Formula & Space group & Case & Theory & Lowest optical phonon at the zone centre (negative if imaginary) [cm⁻¹] \\
\hline
BCl2CsO3Zn2 & R32 & (0001) biaxial strain, ε∥ = -1.5%, ε⊥ = 0 & HSE06 & 33.74 \\